When Co$_4$Al$_3$Si in Im$\bar{3}$m, #229 is calculated with DFT (r2SCAN), the density ρ is 6.476 g/cm3, the mean nearest-neighbor separation is 2.430 Å, the a is 5.612 Å, the average distance from Si to its 8 nearest neighbors is 2.430 Å and the average distance from Al to its 8 nearest neighbors is 2.430 Å.
We ran DFT-PBEsol on NbAu in Pmma and found that its E$_{form}$ is -0.16 eV per atom.
When Mg$_3$Zn$_3$S$_4$Se$_2$ in P4mm, #99 is calculated with DFT-PBEsol, the E$_{form}$ is -0.92 eV per atom.
When Eu$_2$Co$_4$AsP$_3$ in Amm2, #38 is calculated with hybrid DFT (HSE06), the E$_{form}$ is -0.71 eV per atom.